Computed values

r²SCAN gives BaZn2O3 (space group Immm) (remark: without LO-TO splitting) a top zone-centre optical mode of 552 cm-1.
HSE predicts that ZrTaSiBO8 (space group I-4m2) has a theoretical electronic band gap of 4.96 eV.